Computed values

1. K2PdF3Br (space group #38), (010) face, 14.8-Å-thick slab: r2SCAN+D3(BJ) calculated energy band gap 1.03 eV
2. Ga2SnI6 (space group #146), two-dimensional (2D) nanosheet, 1-layer: rVV10 cleavage energy 0.25 J m⁻²
3. La2GaSi3 (space group #69): SG4 formation enthalpy -0.78 eV/atom
4. anti-CdCl2-type diyttrium carbide, (10-11) face, 15.2-Å-thick slab: optB86b-vdW (remark: doubtful: it includes the strain energy of another functional's geometry) E_surf 1.34 J m⁻²
5. La6CoTe2 (space group #157), neutral missing La atom (14-fold site), pure-element reservoirs, 27-atom supercell: DFT-r2SCAN E_form 1.55 eV
6. Al4As3Sb (space group I212121), neutral H interstitial, 32-atom cell, from the pure elements: DFT-r2SCAN (remark: doubtful) E_form 2.01 eV
7. 2H-barium nickelate, Au atom occupying a Ni lattice site, 1 in every 6 substituted: SCAN (remark: doubtful: it includes the strain energy of another functional's geometry) substitution energy 4.11 eV
8. BaSr2Mg2In2 (space group #166), (11-20) face, 10.4-Å-thick slab: AM05 density of states N(E) averaged over approximately EF ± 0.2 eV 0.608 states/eV per atom
9. Sn5SSe4 (space group #139): r2SCAN+rVV10 formation enthalpy -0.45 eV/atom
10. TiPdZn2 (space group #216), (110) face, 4.3-Å-thick slab: optB88-vdW work function φ 4.63 eV
11. Ir2Si (space group Pnma), As substituting for Si, 1 in 8: r2SCAN+SOC density of states N(E) averaged over approximately EF ± 0.4 eV 0.488 states/eV per atom
12. In3Al2P4Sb (space group R3m), (11-20) surface, 8.3 Å film: mBEEF CBM depth below vacuum 4.03 eV
13. Nb3NiSe6 (space group #182): DFT-PBEsol (remark: not the ground state) density of states N(E) averaged over approximately EF ± 0.4 eV 0.622 states/eV per atom, DOS spin polarization near EF -0.65 %, largest local magnetic moment (spin contribution) 0.532 Bohr magnetons
14. BaAg2Zn2 (space group #139), Li atom occupying a Zn lattice site, 1 in every 10 substituted: DFT-r2SCAN substitution energy 0.08 eV
15. ScHfZn2 (space group #225), (110) face, 6.9-Å-thick slab: DFT (LDA) work function φ 3.71 eV
16. Sn5Ge7 (space group #143), In atom occupying a Sn lattice site (next to 1 Ge and 3 Sn), 1 in every 15 substituted: DFT-HSE06 substitution energy 0.40 eV
17. LaCo2Ga5 (space group #71), (010) face, 10.2-Å-thick slab: MS-B86bl density of states N(E) averaged over approximately EF ± 0.2 eV 0.518 states/eV per atom
18. cubic copper nitride, Mo atom occupying a Cu lattice site, 1 in every 24 substituted: PBEsol+SOC (remark: doubtful: the moment doesn't fit the electron count, so bands are partly filled on this k-mesh) M_tot per cell 1.196 Bohr magnetons, largest local magnetic moment (spin contribution) 0.887 Bohr magnetons, largest magnitude of the atomic orbital moment μL 0.150 Bohr magnetons
19. TaW5Mo4 (space group #123), neutral missing W atom (site 2 of 3), 40-atom supercell: DFT-PBEsol density of states N(E) averaged over approximately EF ± 0.4 eV 0.572 states/eV per atom
20. TaSn, film with its surfaces parallel to the (001) planes, roughly 11 angstroms thick: rev-vdW-DF2 density of states N(E) averaged over approximately EF ± 0.2 eV 0.484 states/eV per atom
21. Ta2WMo6, film with its surfaces parallel to the (100) planes, ≈12-Å-thick layer with the outermost Mo substituted by Ti, indices in the ordered crystal's lattice basis: DFT-r2SCAN work function φ 3.65 eV
22. Rb2Pt3Se4 (space group #69): AM05 calculated max. energy gap near EF 1.088 eV, calculated occupied-unoccupied gap 1.088 eV
23. NaAgGaBO4 (space group #82): DFT-PBEsol calculated energy band gap 1.28 eV
24. PbSnTe2 (space group #12): MACE-MPA-0 (machine-learned potential) cell volume per atom 34.1 Å³/atom
25. In3AlSb4 (space group #6), neutral missing Al atom, 32-atom supercell: DFT-HSE06 (remark: doubtful: the k-mesh, or the interpolation on it, may be too coarse) calculated max. energy gap near EF 0.539 eV
26. vanadium dioxide(R), (100) face, 6.8-Å-thick slab: DFT-PBEsol work function φ 5.66 eV; vs experiment: VO2 (P21/c): work function 4.81 eV
27. FrAu3Se2 (space group #164), Ag atom occupying an Au lattice site, 1 in every 18 substituted: vdW-DF2 (remark: doubtful: it relaxed to a cell whose proportions differ from the given one's by over 8%) calculated max. energy gap near EF 2.213 eV, calculated occupied-unoccupied gap 2.213 eV
28. RbTlC2O6 (space group R-3), neutral Tl interstitial, 30-atom cell, from the pure elements: DFT-PBEsol E_form 1.25 eV
29. B2 cobalt aluminide (space group #221), Pb atom occupying an Al lattice site, 1 in every 16 substituted: DFT-HSE06 substitution energy 4.47 eV
30. Li2PtAl (space group #216): DFT-PBEsol (remark: doubtful) density of states N(E) averaged over approximately EF ± 0.4 eV 0.347 states/eV per atom
31. Au5Ag4 (space group #139), Hg atom occupying an Au lattice site (next to 4 Ag and 8 Au), 1 in every 15 substituted: r2SCAN+D3(BJ) (remark: doubtful) substitution energy 0.28 eV
32. BaSrCu (space group #1), Au atom occupying a Cu lattice site (site 2 of 2), 1 in every 12 substituted: DFT-PBEsol substitution energy -1.31 eV